r2SCAN with spin–orbit coupling gives Mn3CrSe6 (R-3) a magnetic anisotropy constant of 0.22 MJ/m³, a magnetic anisotropy energy of 0.073 meV per magnetic atom, a magnetic anisotropy field of 0.68 T, a magnetic hardness parameter of 0.64 and a bound on the energy product of 137 kJ/m³. r2SCAN with spin–orbit coupling gives Ta2MoCo9 (P4/mmm) a magnetic anisotropy constant of -0.072 MJ/m³ and a magnetic anisotropy energy of -0.0070 meV per magnetic atom. r2SCAN with spin–orbit coupling predicts that Co3Ti4 (No. 148) has a magnetic anisotropy constant of 0.0076 MJ/m³ and a magnetic anisotropy energy of 0.0013 meV per magnetic atom. r2SCAN with spin–orbit coupling predicts that ZnRh3Fe2 (No. 123) has a magnetic anisotropy constant of 0.19 MJ/m³, a magnetic anisotropy energy of 0.046 meV per magnetic atom, a magnetic anisotropy field of 0.35 T, a magnetic hardness parameter of 0.36 and a bound on the energy product of 273 kJ/m³. r2SCAN with spin–orbit coupling gives YRu3Ga2 (P6/mmm) a magnetic anisotropy constant of 2.17 MJ/m³, a magnetic anisotropy energy of 0.46 meV per magnetic atom, a magnetic anisotropy field of 20 T, a magnetic hardness parameter of 5.98 and a bound on the energy product of 15 kJ/m³. r2SCAN with spin–orbit coupling gives V2ZnS4 (No. 46) a magnetic anisotropy constant of 0.039 MJ/m³ and a magnetic anisotropy energy of 0.015 meV per magnetic atom. r2SCAN with spin–orbit coupling gives GaMn2NaSe4 (No. 31) a magnetic anisotropy constant of 0.0049 MJ/m³ and a magnetic anisotropy energy of 0.0031 meV per magnetic atom. r2SCAN with spin–orbit coupling gives LaMnFeGe2 (I-4m2) a magnetic anisotropy constant of 0.30 MJ/m³ and a magnetic anisotropy energy of 0.087 meV per magnetic atom. r2SCAN with spin–orbit coupling gives FeCu3S4 (No. 121) a magnetic anisotropy constant of 0.095 MJ/m³, a magnetic anisotropy energy of 0.084 meV per magnetic atom, a magnetic anisotropy field of 0.95 T, a magnetic hardness parameter of 1.37 and a bound on the energy product of 13 kJ/m³. r2SCAN with spin–orbit coupling predicts that RhMnSi (No. 189) has a magnetic anisotropy constant of -0.63 MJ/m³ and a magnetic anisotropy energy of -0.16 meV per magnetic atom. r2SCAN with spin–orbit coupling gives MnHgS2 (No. 166) a magnetic anisotropy constant of -0.032 MJ/m³ and a magnetic anisotropy energy of -0.017 meV per magnetic atom. r2SCAN with spin–orbit coupling predicts that MnTiAs (No. 62) has a magnetic anisotropy constant of 0.080 MJ/m³, a magnetic anisotropy energy of 0.022 meV per magnetic atom, a magnetic anisotropy field of 0.37 T, a magnetic hardness parameter of 0.58 and a bound on the energy product of 60 kJ/m³. r2SCAN with spin–orbit coupling gives GaZn6Mn2 (No. 69) a magnetic anisotropy constant of 0.015 MJ/m³ and a magnetic anisotropy energy of 0.0058 meV per magnetic atom. r2SCAN with spin–orbit coupling predicts that Al2CuMn (No. 123) has a magnetic anisotropy constant of 0.065 MJ/m³ and a magnetic anisotropy energy of 0.021 meV per magnetic atom. r2SCAN with spin–orbit coupling gives Nb5Cr4Mn (P4/mmm) a magnetic anisotropy constant of 0.18 MJ/m³, a magnetic anisotropy energy of 0.041 meV per magnetic atom, a magnetic anisotropy field of 1.9 T, a magnetic hardness parameter of 2.03 and a bound on the energy product of 11 kJ/m³. r2SCAN with spin–orbit coupling predicts that AlZnCo2 (No. 225) has a magnetic anisotropy constant of 0.043 MJ/m³ and a magnetic anisotropy energy of 0.0062 meV per magnetic atom. r2SCAN with spin–orbit coupling predicts that CoFe5 (No. 10) has a magnetic anisotropy constant of 0.10 MJ/m³, a magnetic anisotropy energy of 0.0075 meV per magnetic atom, a magnetic anisotropy field of 0.10 T, a magnetic hardness parameter of 0.14 and a bound on the energy product of 199 kJ/m³. r2SCAN with spin–orbit coupling predicts that InCo3Sc4 (No. 123) has a magnetic anisotropy constant of -0.054 MJ/m³ and a magnetic anisotropy energy of -0.016 meV per magnetic atom. r2SCAN with spin–orbit coupling gives mcconnellite (copper(I) chromite) a magnetic anisotropy constant of 0.073 MJ/m³ and a magnetic anisotropy energy of 0.020 meV per magnetic atom. r2SCAN with spin–orbit coupling predicts that AgCoLa2 (No. 38) has a magnetic anisotropy constant of 0.37 MJ/m³ and a magnetic anisotropy energy of 0.24 meV per magnetic atom. r2SCAN with spin–orbit coupling gives MnAgCsSe2 (No. 119) a magnetic anisotropy constant of 0.028 MJ/m³ and a magnetic anisotropy energy of 0.024 meV per magnetic atom. r2SCAN with spin–orbit coupling gives AlCoFeTa (No. 216) a magnetic anisotropy constant of -2.00 MJ/m³ and a magnetic anisotropy energy of -0.32 meV per magnetic atom. r2SCAN with spin–orbit coupling gives ZnPt2Ni (No. 65) a magnetic anisotropy constant of 0.93 MJ/m³ and a magnetic anisotropy energy of 0.32 meV per magnetic atom. r2SCAN with spin–orbit coupling gives OsCoY (No. 74) a magnetic anisotropy constant of 1.55 MJ/m³ and a magnetic anisotropy energy of 0.49 meV per magnetic atom. r2SCAN with spin–orbit coupling gives ZnMn5V4 (No. 123) a magnetic anisotropy constant of -0.18 MJ/m³ and a magnetic anisotropy energy of -0.017 meV per magnetic atom. r2SCAN with spin–orbit coupling predicts that AlV2Sb3 (No. 115) has a magnetic anisotropy constant of -0.12 MJ/m³ and a magnetic anisotropy energy of -0.042 meV per magnetic atom. r2SCAN with spin–orbit coupling gives Ni14MnGe (No. 123) a magnetic anisotropy constant of -0.18 MJ/m³ and a magnetic anisotropy energy of -0.013 meV per magnetic atom. r2SCAN with spin–orbit coupling gives Y2CoNiZn (Imm2) a magnetic anisotropy constant of 0.13 MJ/m³ and a magnetic anisotropy energy of 0.077 meV per magnetic atom. r2SCAN with spin–orbit coupling predicts that MnTiF6·6H2O (No. 148) has a magnetic anisotropy constant of 0.0002 MJ/m³ and a magnetic anisotropy energy of 0.0003 meV per magnetic atom. r2SCAN with spin–orbit coupling gives GdLi2IO6 (No. 148) a magnetic anisotropy constant of -0.10 MJ/m³ and a magnetic anisotropy energy of -0.074 meV per magnetic atom. r2SCAN with spin–orbit coupling gives MgTi5Mn4 (P4/mmm) a magnetic anisotropy constant of -0.039 MJ/m³ and a magnetic anisotropy energy of -0.018 meV per magnetic atom. r2SCAN with spin–orbit coupling gives Fe2ZrSiC (No. 63) a magnetic anisotropy constant of 0.68 MJ/m³ and a magnetic anisotropy energy of 0.13 meV per magnetic atom.